Computed values

compound  space group  case  method  calculated min. direct gap [eV]
GeSn₂S₆  R-3  -  GW (G₀W₀@r2SCAN)  2.379
magnesium indium tin nitride (MgIn₂SnN₄)  I-42m  at the lattice parameters of MgGa₂SnN₄  LDA  1.023